Calculated properties

Compound  Case  Method  ²⁷Al C_Q [MHz]  Spin density integrated over the atom's Voronoi cell [electrons]
sapphire (Al2O3)  O self-interstitial next to the O self-interstitial, charge +2, spin 1, about C1 symmetry, nucleus: Al with 6 O at 1.83 to 2.00 Å, 1.86 Å from the atom with the most spin  PBEsol on HSE06 geometries  -3.36  -0.003